Simulation summary

## clean W(110), full inhibitor layer of 1-hexene (bound by BuCHCH2 → C6H11* + ½ H2), A = 1.48 nm², θ = 3.4 molecules nm⁻²
r2SCAN+rVV10 results
work function: 3.04 eV